Simulation summary

MACE-MPA-0 (machine-learned potential) run on Ba2RuCuN (space group No. 123) finished: E_f = -0.1 eV/atom
optB88-vdW run on Ge2Si2C (space group No. 160) (remark: doubtful: it includes the strain energy of another functional's geometry) finished: E_f = 0.4 eV/atom
r²SCAN+SOC run on Zr2TiVN4 (space group No. 156) finished: E_f = -1.6 eV/atom
DFT (PBEsol) run on WPt4Al3 (space group No. 123) finished: E_f = -0.7 eV/atom